First-principles data

Within HSE06 on r²SCAN geometries, a Zn atom (bonded to 4 O and 1 H; to 4 O without the defect; 2.03 Å from the defect) at an O vacancy holding one H (charge +1; as H on metal; the missing O was bonded to 2 Ga and 1 Zn; nearest metals Ga at 1.8 Å, Zn at 2.1 Å, Ga at 2.3 Å, Zn at 2.9 Å and In at 3.2 Å) in amorphous In-Ga-Zn oxide (In:Ga:Zn = 2:1:2) (remark: such values missed their lab check; a learned potential made the glass) is found to have a C_Q(⁶⁷Zn) of 39.9 MHz.
the oxidation of the Si–Si bond in the silicon cluster model SiH2(SiH3)-SiH3 by ClO⁻ in aqueous solution (+3 explicit H2O, 1 M etchant, 1-step oxidation, alternative to the lowest route found) was studied in LC-ωPBE-D3(BJ)/SMD//B3LYP-D4 (remark: this method missed its lab check), where its maximum Gibbs energy rise from the reactants or any minimum to a later transition state at 25 °C equals 84.0 kJ/mol.
the O-site N dopant in amorphous InGaZnO (In/Ga/Zn = 1/4/1) (O site originally coordinated by two Ga at 1.81 and 1.87 Å and one Zn at 1.94 Å) was studied in DD-PBE0 (remark: a learned potential made the glass; not checked against measurements, and a related check on crystals missed; a single hole may be bound too weakly; one site in one model), where its effective U of the defect equals 0.19 eV.
Ti(CH3CH(CH2)CH3)F3 adsorbed on Al-terminated γ-TiAl(110) was studied in rev-vdW-DF2 (remark: this method missed its lab check), where its energy of formation from Ti(s), CH4(g), HF(g) and H2(g) equals -4.16 eV.
the gas-phase dissociative ionization e⁻ + MoCp(allyl)(CO) → MoCp(allyl) + CO⁺ + 2 e⁻ was studied in ωB97M-V//ωB97X-D3(BJ) (remark: not checked against measurements; a ground state's spin is unsure), where its 0 K thermochemical threshold energy equals 15.92 eV.
Within optB88-vdW//rev-vdW-DF2, the dissociation of adsorbed CH3CHCHCH2 into adsorbed CH2CHCHCH2 and H on Ir(211) (remark: the same calculation in rev-vdW-DF2 missed its lab check) is found to have a barrier height from the adsorbed reactant to the transition state of 0.45 eV.
the gas-phase ion-pair formation e⁻ + CrH → Cr⁺ + H⁻ + e⁻ was studied in B2GP-PLYP-D3(BJ)//ωB97X-D3(BJ) (remark: not checked against measurements), where its 0 K thermochemical threshold energy equals 8.38 eV.
an isolated pair of neutral Sc and Hg atoms (lowest electronic state found, the interaction energy over the bare nuclei's repulsion) was studied in scalar-relativistic r²SCAN (remark: not checked against measurements), where its screening function χ at an internuclear separation of 1.3 Å equals 0.00266, its screening function χ at an internuclear separation of 1.4 Å equals 0.00196, its screening function χ at an internuclear separation of 1.5 Å equals 0.00145, its screening function χ at an internuclear separation of 1.6 Å equals 0.00107, its screening function χ at an internuclear separation of 1.8 Å equals 0.000563 and its screening function χ at an internuclear separation of 2 Å equals 0.000279.
As(O) in alpha-aluminium oxide (R-3c) (charge-state-specific ground-state geometry) was studied in hybrid DFT (HSE06) (remark: not checked against measurements), where its algebraically smallest eigenvalue of Pij, the elastic dipole tensor, in the +1 charge state with EF at the valence-band edge (positive if the crystal expands) equals 21.3 eV, its median eigenvalue of Pij for q = +1 and EF = Ev (positive = lattice expansion) equals 27.7 eV and its largest eigenvalue of the defect force-dipole tensor at charge +1, with the Fermi level at the valence band edge (positive when the defect expands the lattice) equals 44.9 eV.
V_N near the SiO2/Si3N4 interface (site in the amorphous Si3N4 film, 4.6 Å off interface 1, CN = 3 (Si)) was studied in hybrid DFT (HSE06) (remark: one site in one model; shallow levels aren't counted), where its thermodynamically stable charge state with EF at the valence band maximum of amorphous Si3N4 equals 2 e and its most stable charge state when EF lies at the CBM of a-Si3N4 equals -3 e.
Within RPBE//rev-vdW-DF2, the niobium trialuminide(001) surface (I4/mmm) (outer planes as cut: AlNb/Al2/AlNb/Al2 at depths of 0.0/2.2/4.3/6.5 Å, axes: 3.8 × 3.8 × 8.6 Å) (remark: not checked against measurements) is found to have a work function φ of 4.32 eV.
the reaction CH* → C* + H* on Al/Sc-terminated Al3Sc(111) precovered with 14.6 N per nm² (periodic surface cell of 1.16 square nanometres) was studied in rev-vdW-DF2 (remark: not checked against measurements; the surface itself rearranges; the layer rearranges into a lower form than its reference; the layer rearranges into a higher form than its reference, and a lower one may exist; the layer has a lower arrangement that the search missed; may include a further rebuilding of the surface), where its reaction energy at infinite separation of the adsorbed species equals -0.98 eV.
Within B2GP-PLYP-D3(BJ)//ωB97X-D3(BJ), F⁻ production by DEA to gas-phase SiHF2Br with SiHFBr as the neutral fragment (remark: not checked against measurements) is found to have a 0 K thermochemical threshold energy of 3.34 eV.
Within HSE06 on r²SCAN geometries, an O atom (bonded to 1 Ga and 2 Zn at 1.83 to 1.94 Å) in amorphous multicomponent oxide with In, Ga and Zn cations in a mole ratio of 1:3:6 (quenched, defect-free, sample ID 3) (remark: such values missed their lab check; a learned potential made the glass) is found to have a ¹⁷O QCC (C_Q) of 5.48 MHz.
Within r²SCAN+rVV10, a slab model of the monoclinic ZrO2 (100) surface (P21/c, free-standing, 6 cation layers) (1 HCl adsorbed on each surface per 28 Å² cell) (remark: not checked against measurements) is found to have a surface formation energy (mean of both faces, relative to the crystal and free HCl at 0 K) of 0.75 J m⁻², an energy with respect to the bulk monoclinic (P21/c) phase and isolated HCl at 0 K of 216.7 meV per cation and an energy of adsorption on the initially bare film, per HCl (negative when energetically favoured) of -2.072 eV.
Within RPBE//rev-vdW-DF2, C2H4 on Si-terminated tetragonal WSi2(112) (remark: the same calculation in rev-vdW-DF2 missed its lab check on binding energies) is found to have an adsorption free energy in the harmonic approximation at 200 °C and 10 Pa of 0.50 eV, an adsorption free energy in the harmonic approximation at 300 °C and 10 Pa of 0.76 eV and an adsorption free energy in the harmonic approximation at 400 °C and 10 Pa of 1.01 eV.